Simulation summary

Formula & Symmetry & System & Method & Remark & Result \\
\hline
CdBrCl & R3m, No. 160 & - & HSE06 hybrid DFT & - & theoretical direct band gap 4.24 eV \\
cubic lithium zinc antimonide & - & - & r2SCAN meta-GGA & without LO-TO splitting & top zone-centre optical mode 291 1/cm \\
BaNaTeF & P4/nmm, No. 129 & - & r2SCAN meta-GGA & - & magnetic moment 0.00 μ_B/atom \\
YScPt & Pnma & - & DFT (PBE) & - & magnetic moment 0.00 μ_B/atom \\
Ca2BaGeF2 & P-3m1, No. 164 & - & r2SCAN meta-GGA & - & ΔE_f -2.40 eV atom⁻¹ \\
Ba3BiBr3 & Pm-3m & - & r2SCAN+rVV10, averaged at 300 K & - & avg. m_h* 0.37 m_0 \\
Rb2N4OC & Fmm2, No. 42 & - & HSE06 hybrid DFT & - & theoretical direct band gap 5.89 eV \\
Hg3Ga2Te5Br2 & C2 & - & r2SCAN with spin-orbit coupling & - & r²SCAN spin-splitting energy ΔE at the CBM 7 meV; α_R (CBM, r2SCAN) 0.34 eV Å; uniaxial spin fraction at the CB edge (r2SCAN) 64 %; overall proportion of CBM spin polarization along one axis from r2SCAN 64 %; valley splitting energy at the top of the valence band with the r2SCAN meta-GGA 0.000 meV \\
cadmium beryllium telluride CdBeTe2 & I-42d, No. 122 & - & vdW-DF3-opt2 & - & ΔE_f -0.35 eV atom⁻¹ \\
Th2Al2C3 & C2/m & - & DFT (PBEsol) & - & spin polarization P of the electric current (P < 0 for minority spin) 0.0 % \\
LiAuSb & F-43m & - & PBEsol with the coupling to phonons & - & Sommerfeld constant γ 3.80 mJ/(mol K²) \\
calcium yttrium arsenide Ca2Y3As3 & I4/mmm, No. 139 & - & r2SCAN meta-GGA & - & ΔE_f -1.32 eV atom⁻¹ \\
copper tin tantalum sulfide CuSnTaS5 & P21/m, No. 11 & - & r2SCAN meta-GGA & - & magnetic moment 0.00 μ_B/atom \\
lithium hydrogen difluoride & R-3m, No. 166 & - & rev-vdW-DF2 & - & magnetic moment 0.00 μ_B/atom \\
BeHfF6 & P1 & - & rev-vdW-DF2 & - & calculated density 5.52 g/cm^3; formation energy ΔE_cp relative to the most competing phases 73 meV per atom \\
tetragonal thorium diarsenide & - & - & r2SCAN+rVV10 & - & calculated density 8.83 g/cm^3; formation energy ΔE_cp relative to the most competing phases 13 meV per atom; atomization energy per atom 5.38 eV atom⁻¹; density of states at the Fermi level 0.30 per eV per atom \\
LiN & Immm & - & r2SCAN meta-GGA & - & ΔE_f -0.39 eV atom⁻¹ \\
Li2MgPb3 intermetallic & P4/mmm, No. 123 & - & r2SCAN meta-GGA & - & atomic volume 23.5 Å³ per atom \\
RhSrIO6 & P312, No. 149 & - & HSE06 hybrid DFT & - & theoretical energy band gap 3.36 eV \\
Cd3UO6 & P21/c & temperature: 300 & r2SCAN meta-GGA & - & Γ_4ph/Γ_total of heat-carrying phonons at 300 K (r2SCAN, BTE) 29 %; thermal-conductivity-weighted median phonon mean free path at 300 K from r2SCAN BTE calculations 2.0 nm \\
RbIrO3 & Cmcm & wavelength: 633, thickness: 10 & r2SCAN meta-GGA & - & 633 nm reflectivity 15 %; −Re(ε)/Im(ε) at a wavelength of 633 nm 0.00; CIE 1976 lightness (L*) 55; a* (+ red, − green) -9; CIE 1976 colour parameter b* -8; CIELAB chroma C*_ab 12 \\
Ti2N2IBr & P21/m, No. 11 & - & HSE06 hybrid DFT & - & theoretical direct band gap 0.51 eV \\
LaZnPO & P4/nmm & temperature: 300 & Boltzmann equation in r2SCAN & - & lattice thermal conductivity (κ_xx + κ_yy + κ_zz)/3 at 300 K (r2SCAN, BTE) 7.69 W/(m·K) \\
KPtTl intermetallic & Pnma, No. 62 & - & r2SCAN meta-GGA & - & ΔE_f -0.25 eV atom⁻¹ \\
Tl4V2O7 & P-3m1 & - & an optimally tuned hybrid with spin-orbit coupling & - & theoretical energy band gap 3.35 eV \\
calcium aluminum silicide CaAl2Si2 & P-3m1, No. 164 & - & r2SCAN, from the Fermi surface & - & average plasma frequency 1.34 eV \\
RbFeZnAs2 & I-4m2 & - & r2SCAN meta-GGA & - & site magnetic moment (max.) 3.28 μ_B; magnetization 0.00 T; energy by which FM order is favored over the best competing order -392 meV per magnetic atom \\
Ir2LaB2C & I4/mmm, No. 139 & - & r2SCAN meta-GGA & - & electrical resistivity at 300 K 16.4 micro-ohm cm \\
potassium sodium titanium oxide KNaTiO3 & I4mm, No. 107 & - & r2SCAN meta-GGA & - & atomic volume 14.1 Å³ per atom \\
K2PdBi intermetallic & Cmcm, No. 63 & - & r2SCAN+rVV10 & - & atomic volume 32.4 Å³ per atom \\
WBe2 intermetallic & Fd-3m, No. 227 & - & phonons alone in PBEsol, at 300 K & - & electron mean free path at 300 K 28.1 nm \\
Cd2NbS2 & R3m & - & r2SCAN+rVV10, from the optical spectrum & - & plasma frequency of the conduction electrons 5.02 eV \\